{"compound": "ordered Mg0.75Zn0.25O", "space_group": "Pm-3m", "system": "Al_Zn, 1-in-4 replacement", "method": "LAK", "theoretical widest gap near the Fermi level [eV]": 3.000, "theoretical gap between filled and empty levels [eV]": 0.000}
{"compound": "InGa3Se2S2", "space_group": "P3m1", "system": "As substituting for Se (site 1 of 2), 1 in 8", "method": "vdW-DF", "remark": "doubtful: the moment doesn't fit the electron count, so bands are partly filled on this k-mesh", "theoretical widest gap near the Fermi level [eV]": 0.262, "theoretical gap between filled and empty levels [eV]": 0.000}